Simulation summary

ordered Hf$_{0.5}$Zr$_{0.5}$O$_{2}$ in Pc, ($\mathrm{Sr_{Hf}}$ + $\mathrm{Ta_{Hf}}$) complex, polar orthorhombic phase, Hf and Zr in alternate (001) planes, charge -2, spin 1/2, about C1 symmetry, nucleus: Ta with 7 O at 2.02 to 2.33 Å, part of the defect and with the most spin; PBEsol on HSE06 geometries (remark: transition-metal guests' couplings missed their lab check; much of the isotropic part may be the PAW potential's error; the PAW potential made test molecules' isotropic parts too large; the orbital term is left out, and may be large; the isotropic part lacks core polarization); A$_{iso}$(¹⁸¹Ta) -238 MHz
HfO$_{2}$ in Pca2$_{1}$, ($\mathrm{Sr_{Hf}}$ + $\mathrm{Ta_{Hf}}$) complex, charge -2, spin 1/2, about C1 symmetry, nucleus: Ta with 7 O at 1.90 to 2.30 Å, part of the defect and with the most spin; PBEsol on HSE06 geometries (remark: transition-metal guests' couplings missed their lab check; much of the isotropic part may be the PAW potential's error; the PAW potential made test molecules' isotropic parts too large; the electron may be partly the host's own; the orbital term is left out, and may be large; the isotropic part lacks core polarization); A$_{iso}$(¹⁸¹Ta) -277 MHz
cassiterite (SnO$_{2}$), ($\mathrm{Ga_{Sn}}$ + $\mathrm{Ta_{Sn}}$) complex, charge +1, spin 1/2, about Cs symmetry, nucleus: Ta with 6 O at 1.90 to 2.06 Å, part of the defect, 4.83 Å from the atom with the most spin; HSE06 hybrid DFT (remark: transition-metal guests' couplings missed their lab check; the PAW potential made test molecules' isotropic parts too large; the isotropic part lacks core polarization; in a test radical the isotropic part was over 25% off the all-electron value); A$_{iso}$(¹⁸¹Ta) -0.34 MHz
4H-SiC in P6$_{3}$mc, $\mathrm{Ta_{Si}}$, 4H polytype, charge 0, spin 1/2, on the quasi-cubic site of Si, about C1 symmetry, nucleus: Ta with 5 C at 2.02 to 2.92 Å, part of the defect and with the most spin; PBEsol on HSE06 geometries (remark: transition-metal guests' couplings missed their lab check; not fully relaxed; much of the isotropic part may be the PAW potential's error; the PAW potential made test molecules' isotropic parts too large; the orbital term is left out, and may be large; the isotropic part lacks core polarization); A$_{iso}$(¹⁸¹Ta) -121 MHz